* an adatom of Al on free-standing monolayer 1T-SnS2: r2SCAN+rVV10 + spin-orbit coupling (remark: the adatom has sunk in, nearly as a split interstitial; such values missed their lab check) transition level above valence band (+2/+1) -0.17 eV, transition level below conduction band (+2/+1) 2.13 eV, transition level relative to the vacuum level (+2/+1) -7.28 eV
* bixbyite In2O3 (space group Ia-3), substitutional ruthenium impurity at the indium site, In site with O coordination number 6 and average bond distance 2.18 Å, supercell moment 2 μB for charge +1, 1 μB for charge 0: DD-r2SCAN transition level above valence band (+1/0) 2.94 eV, transition level below conduction band (+1/0) 0.58 eV
* monoclinic HfO2 (space group P2_1/c), complex formed by a missing oxygen atom and a substitutional carbon impurity at the oxygen site, on O bonded to 4 Hf at 2.20 Å on average and O bonded to 3 Hf at 2.08 Å on average, magnetization 0 μB per cell at charge +2 and 1 μB per cell at charge +1, not the lowest-energy form at charge +2: DD-r2SCAN (remark: one charge is never the lowest (negative U)) transition level above valence band (+2/+1) 2.16 eV, transition level below conduction band (+2/+1) 4.42 eV
* 4H-SiC (space group P6_3mc), complex formed by fluorine in an interstitial position and a substitutional magnesium impurity at the silicon site, ground-state structure at each charge state q: hybrid DFT (HSE06) (remark: not checked against measurements) transition level above valence band (0/-1) 1.16 eV, pressure coefficient of the transition level's height above the valence band (0/-1) 4 meV/GPa, pressure coefficient of the transition level's depth below the conduction band (0/-1) -2 meV/GPa
* isolated Ca atom dissolved in borosilicate glass (B/Si = 4/15), lowest-energy site per supercell, averaged over supercells: DFT (r2SCAN) (remark: not checked against measurements; the glass is a bond-switching model) transition level above valence band (+2/0) 3.55 eV
* zinc-blende ZnS (space group F-43m), Ge on S's site: r2SCAN with HSE06 band edges + a polaron self-interaction correction (remark: may be too deep; the host's gap may be too narrow) transition level above valence band (-1/-2) 2.73 eV, transition level below conduction band (-1/-2) 0.64 eV
* ordered Hf0.5Zr0.5O2 (space group Pc), complex formed by a missing hafnium atom and a substitutional tantalum impurity at the hafnium site, atomically ordered alloy, global-minimum geometry for each charge state q: DD-r2SCAN (remark: not checked against measurements) transition level above valence band (-1/-3) 2.08 eV, pressure coefficient of the transition level's height above the valence band (-1/-3) 15 meV/GPa, pressure coefficient of the transition level's depth below the conduction band (-1/-3) -1 meV/GPa
* monoclinic ZrO2, nitrogen in an interstitial position, spin state with total moment 1 μB for defect charge +4 and 0 μB for defect charge +3, metastable form of the defect at charge +3: DFT (r2SCAN) (remark: one charge is never the lowest (negative U); this method missed its lab check) transition level above valence band (+4/+3) 0.04 eV, transition level below conduction band (+4/+3) 4.12 eV
* rutile TiO2 (space group P42/mnm), Ni on Ti's site, net spin 1 μB at charge -1 and 2 μB at charge -2: DFT (r2SCAN) (remark: depends on the cell's size; this method missed its lab check) transition level above valence band (-1/-2) 0.58 eV, transition level below conduction band (-1/-2) 1.63 eV
* GaAs, complex formed by a missing arsenic atom and a substitutional sulfur impurity at the arsenic site, N↑ − N↓ equivalent to 1 μB at q = +1 and 0 μB at q = 0: HISS (remark: one charge is never the lowest (negative U); this method missed its lab check) transition level above valence band (+1/0) 0.61 eV, transition level below conduction band (+1/0) 1.11 eV
* tetragonal rutile SnO2, substitutional cadmium impurity at the tin site, spin state with total moment 3 μB for defect charge +1 and 2 μB for defect charge 0, metastable form of the defect at charge 0: HISS (remark: this method missed its lab check) transition level above valence band (+1/0) 0.81 eV, transition level below conduction band (+1/0) 3.24 eV
* wurtzite BeO, gold in an interstitial position: r2SCAN with HSE06 band edges (remark: a lower state may be missing; spin-orbit coupling matters here, and is left out; less sure for a partly filled d or f shell; a charge may not be stable; the carriers may be the host's own; an unsure finite-size correction; the host's gap may be too narrow) transition level above valence band (+4/+3) 0.20 eV, transition level below conduction band (+4/+3) 9.37 eV